Computed values

SiI2N(CH3)2 on tetragonal MoSi2(112) with Si termination
functional: rev-vdW-DF2
d_max(Si-I) within the adsorbate: 2.65 Å